First-principles data

A (100) slab of cobalt nickel indium antimonide CoNiInSb [#4] (thickness t = 19.4 Å) was studied in HSE12s, where its work function φ equals 4.61 eV.

Within GGA-PBEsol, a (001) slab of Fe-Al compound FeAl [#74] (thickness t = 4.1 Å) is found to have a work function φ of 4.46 eV.

Within r2SCAN meta-GGA, the (110) surface of VCrMnGe [F-43m] (6.1 Å film) (remark: doubtful) is found to have a work function φ of 4.66 eV.

Within optB88-vdW, the (10-10) surface of ScHfP2 [R-3m] (6.4 Å film) is found to have a work function φ of 4.29 eV.

Within rSCAN, the S(I) defect (2-fold site) in a sheet of PdTeI2 (dopant: S, 12.5%) (remark: doubtful) is found to have a work function φ of 6.00 eV.

A (001) slab of rhodium niobium oxide RhNbO4 [#13] (thickness t = 7.7 Å) was studied in GGA-PBEsol, where its work function φ equals 5.70 eV.

A (110) slab of Zr-Al compound Zr4Al [#87] (thickness t = 9.9 Å) was studied in GGA-PBEsol, where its work function φ equals 3.42 eV.

Within HSE06 hybrid DFT, the (110) surface of NbMnCoGa [F-43m] (6.2 Å film) (remark: doubtful) is found to have a work function φ of 4.54 eV.

Within GGA-PBEsol, a ScSbSe(110) slab [#129] (thickness t = 5.4 Å) is found to have a work function φ of 3.60 eV.

Within HSEsol, a (110) slab of Mg-Rh-Ni compound Mg4RhNi [#123] (thickness t = 8.8 Å) (remark: doubtful) is found to have a work function φ of 4.01 eV.

A (110) slab of Fe-Pt-Au compound FePt2Au [#123] (thickness t = 3.9 Å) was studied in GGA-PBEsol, where its work function φ equals 5.39 eV.

Within DFT-LDA, a (11-20) slab of gold antimonide Au3Sb2 [#166] (thickness t = 5.9 Å) is found to have a work function φ of 4.75 eV.

Within HSEsol, a (010) slab of Ni-Cu-Sn compound NiCu2Sn4 [#12] (thickness t = 10.3 Å) is found to have a work function φ of 4.52 eV.

Within DFT-LDA, a two-dimensional (2D) nanosheet of niobium titanium tin sulfide NbTi2Sn2S10 [#12] (1L) is found to have a work function φ of 6.08 eV.

a Hf3ZrCN2(11-20) slab [#160] (thickness t = 8.0 Å) was studied in GGA-PBEsol, where its work function φ equals 3.46 eV.

Within DFT-LDA, a PdGeBi(001) slab [#12] (thickness t = 15.0 Å) (remark: doubtful) is found to have a work function φ of 4.40 eV.

The (11-20) surface of Ni2Ag2In5Bi [P3m1] (6.8 Å film) was studied in HSE06 hybrid DFT, where its work function φ equals 4.16 eV.

A thin film exposing the (010) face of Ta-W-Mo compound TaWMo2 (approximately 9 Å thick, indexed in the ordered unit cell, with Nb on the outermost Mo sites) was studied in r2SCAN meta-GGA, where its work function φ equals 4.72 eV.

Within r2SCAN meta-GGA, a thin film exposing the (101) face of Ti-Mo-Zn compound Ti3Mo2Zn (approximately 9 Å thick, {310} in cubic notation, with niobium replacing the outermost titanium) is found to have a work function φ of 3.58 eV.

Within HSEsol, a thin film exposing the (11-20) face of La4N2O (approximately 9 Å thick, indexed in the ordered unit cell, with Gd on the outermost La sites) (remark: doubtful: this k-mesh is coarse for a metal) is found to have a work function φ of 2.60 eV.

A (110) slab of Ta-Pt-Cu-Zn compound TaPtCuZn [#216] (thickness t = 17.4 Å) was studied in OFR2, where its work function φ equals 4.61 eV.

Within r2SCAN meta-GGA, a (001) slab of lanthanum antimonide La2Sb [#62] (thickness t = 5.2 Å) is found to have a work function φ of 2.79 eV.

a V3SiC(110) slab [#63] (thickness t = 11.5 Å) was studied in DFT-LDA, where its work function φ equals 4.02 eV.

A (101) slab of Nb-Ni compound Nb2Ni [#140] (thickness t = 11.4 Å) was studied in r2SCAN+rVV10, where its work function φ equals 4.24 eV.

Within DFT-LDA, a (100) slab of strontium zinc antimonide SrZnSb2 [#139] (thickness t = 10.9 Å) is found to have a work function φ of 3.86 eV.

a Sr2ZnGeN(010) slab [#11] (thickness t = 9.4 Å) was studied in HSE06 hybrid DFT, where its work function φ equals 3.28 eV.

A thin film exposing the (100) face of SrSiAs2O8 (roughly 12 angstroms thick, using the ordered phase's crystallographic axes) was studied in optB88-vdW, where its work function φ equals 7.50 eV.

Within HSE12s, a (101) slab of Ta-Pd-Al compound TaPd5Al4 [#123] (thickness t = 5.8 Å) (remark: doubtful: the k-mesh, or the interpolation on it, may be too coarse) is found to have a work function φ of 4.24 eV.

Within r2SCAN meta-GGA, a (10-11) slab of Ca-Mg compound CaMg3 [#194] (thickness t = 3.9 Å) is found to have a work function φ of 3.17 eV.

A (010) slab of Sr-Pt-In-Sn compound Sr2Pt2InSn3 [#8] (thickness t = 6.6 Å) was studied in HSE06 hybrid DFT, where its work function φ equals 3.72 eV.

Within r2SCAN meta-GGA, a (0001) slab of palladium selenide Pd3Se2 [#155] (thickness t = 7.8 Å) is found to have a work function φ of 5.32 eV.

Within HSE06 hybrid DFT, a thin film exposing the (10-10) face of Mo-Pd compound MoPd5 (approximately 8 Å in thickness, {11-20}-oriented with respect to the parent hexagonal axes) is found to have a work function φ of 4.72 eV.